r2SCAN+rVV10 run on Cu₂HgGeSeS₃ (space group Cm, #8) finished: density ρ = 5.86 g/cm³, energy above the lowest-energy combination of other phases = 26 meV per atom, cohesive energy = 3.47 eV atom⁻¹
r2SCAN run on Sr2Au5Sn3 (space group Ibam) finished: density ρ = 10.28 g/cm³, energy above the lowest-energy combination of other phases = 8 meV per atom, cohesive energy = 3.62 eV atom⁻¹, Fermi-level density of states = 0.37 per eV per atom
HSE06 run on ordered BeTe₀.₅Se₀.₅ (space group I4̄2d, #122) finished: theoretical min. direct gap = 2.94 eV, theoretical band-gap energy (incl. SOC) = 2.73 eV
r2SCAN run on CrCu₄₈Sn₁₅ (space group Fmm2, #42) finished: bulk modulus B0 = 124 GPa